DFT results

| Formula | System | Functional | Remark | Result |
|---|---|---|---|---|
| O-vacancy defect near the interface between HfSiO$_4$ and Si(001) | 0.4 Å into the amorphous HfSiO4 from interface 1, the upper (001) face of Si against HfSiO4, at a site bonded to 1 Hf + 1 Si | hybrid DFT (HSE06) | one site in one model; one charge is only metastable; a lower structure may be missing; this method missed its lab check; includes rebonding | defect level for the vertical transition from charge +2 to +1, measured from the silicon valence band edge 0.82 eV; energy gained by relaxing the defect in charge state +1 from the geometry of charge state +2 0.85 eV; mass-weighted structural difference between the equilibrium geometries in charge states +2 and +1 9.2 amu^½ Å |
| silicon vacancy near the interface between SiO$_2$ and Si(001) in model 3 | 4.8 Å into the Si from interface 2, at a site bonded to 4 Si | hybrid DFT (HSE06) | one site in one model; a nearby site is lower; a lower state of another sort isn't counted; the defect moves or rebonds away from this site; this method missed its lab check; includes rebonding | defect level for the vertical transition from charge 0 to -1, measured from the silicon valence band edge 1.12 eV; energy gained by relaxing the defect in charge state -1 from the geometry of charge state 0 0.64 eV; defect level for the vertical transition from charge -1 to 0, measured from the silicon valence band edge 0.55 eV; mass-weighted structural difference between the equilibrium geometries in charge states 0 and -1 10.0 amu^½ Å |
| interstitial H near the interface of Si4O5N2 on Si(001) | 2.4 Å into the Si from interface 1, bonded to 2 Si at charge +1, bonded to 1 Si at charge -1 | hybrid DFT (HSE06) | one site in one model; a metastable level; its depth differs with its charge; this method missed its lab check; includes rebonding | defect level for the vertical transition from charge 0 to +1, measured from the silicon valence band edge 0.85 eV; energy gained by relaxing the defect in charge state +1 from the geometry of charge state 0 0.17 eV; mass-weighted structural difference between the equilibrium geometries in charge states +1 and 0 5.1 amu^½ Å |
| Si dangling bond with two Si and one O back bonds near the Si(001)/Al$_2$O$_3$ interface | 0.6 Å into the Si from interface 1, the upper (001) face of Si against Al2O3 | hybrid DFT (HSE06) | one site in one model; this method failed its lab check; includes rebonding | defect level for the vertical transition from charge 0 to +1, measured from the silicon valence band edge 0.03 eV; energy gained by relaxing the defect in charge state +1 from the geometry of charge state 0 0.55 eV; mass-weighted structural difference between the equilibrium geometries in charge states +1 and 0 11.3 amu^½ Å |
| N-vacancy defect near the interface between Si$_3$N$_4$ and Si(001) | 0.3 Å into the amorphous Si3N4 from interface 1, at a site bonded to 3 Si | hybrid DFT (HSE06) | one site in one model; the carrier is trapped on other atoms nearby; the defect moves or rebonds away from this site; not converged with the cell's size; this method missed its lab check | defect level for the vertical transition from charge 0 to -1, measured from the silicon valence band edge 0.92 eV; energy gained by relaxing the defect in charge state -1 from the geometry of charge state 0 0.47 eV; mass-weighted structural difference between the equilibrium geometries in charge states 0 and -1 3.3 amu^½ Å |